| compound | symmetry | system | functional | remark | result |
|---|---|---|---|---|---|
| TaMoIr$_2$Co$_4$ | Cmmm | under uniaxial strain of -1.5% in the [001] direction | PET-OMat-S (machine-learned potential) | - | volume 12.9 Å³/atom |
| Sr$_2$ZnF$_6$ | I4/mmm | - | DD-r²SCANH | - | calculated band gap 9.67 eV |
| ZrV$_3$C$_2$N$_2$ | P-6m2 | - | PBEsol+DMFT | - | calculated band gap 0.00 eV |
| CaGe$_3$Te$_4$ | Pm | - | r2SCAN meta-GGA | - | volume 29.0 Å³/atom |
| Sc6AsP2Sb3 | C2/m | -1.5% biaxial strain in the (010) plane | r2SCAN meta-GGA | - | volume 21.8 Å³/atom |
| BaZnSn$_3$ | I4mm | - | r2SCAN meta-GGA | - | density of states within about 0.2 eV of the Fermi level 0.324 states/eV per atom |
| Mn$_5$Fe$_2$Ni$_7$ | P4/mmm | ε$_{biax}$ = +1.2% in the (001) plane | HSE06 hybrid DFT | - | calculated band gap 0.00 eV |
| BaSrZr2O6 | R3m | at 15 GPa | DFT (PBEsol) | doubtful: the cell's symmetry or starting geometry may have kept it from a lower structure | mean distance to the nearest neighbour 2.188 Å; shortest distance from Sr to its first shell of neighbours 2.841 Å; longest distance from Sr to its first shell of neighbours 2.841 Å |
| SrCa$_7$Ni$_4$ | P1 | ε$_{biax}$ = +3% in the (100) plane | HSE06 hybrid DFT | - | density of states within about 0.4 eV of the Fermi level 0.570 states/eV per atom; energy relative to the unstrained cell 6.939 meV/atom; mean in-plane stress, positive in tension 1.130 GPa |
| AuAlSiO$_4$ | I-4 | - | SevenNet-0+D3(BJ) (machine-learned potential) | - | energy of formation -2.12 eV/atom |
| Zn2MnO3 | P-3m1 | - | rigid-ion Morse (force field) | - | elastic constant C44 95.27 GPa; Poisson's ratio (Hill average) 0.256; longitudinal speed of sound in a polycrystal 6.627 km/s; transverse speed of sound in a polycrystal 3.797 km/s; elastic Debye temperature 590.2 K |
| V$_4$InC$_2$As | P-6m2 | - | DFT (PBEsol) | without LO-TO splitting | top optical phonon 680 cm-1 |
| Ca$_2$Au$_5$Al$_2$ | P4/mmm | - | DFT (PBEsol) | - | volume 19.8 Å³/atom |
| Ti$_4$CoNi$_3$Si$_4$ | Pm | - | MACE-MPA-0 (machine-learned potential) | - | volume 13.2 Å³/atom |
| Ta$_9$Ir | C2/m | +2% strain along [010], no Poisson relaxation | DFT-LDA | - | density of states within about 0.2 eV of the Fermi level 0.931 states/eV per atom |
| Sr$_4$Zr$_3$O$_{10}$ | I4/mmm | +2% strain along [110], no Poisson relaxation | r2SCAN meta-GGA | - | energy relative to the unstrained cell 4.260 meV/atom; uniaxial stress, positive in tension 4.850 GPa |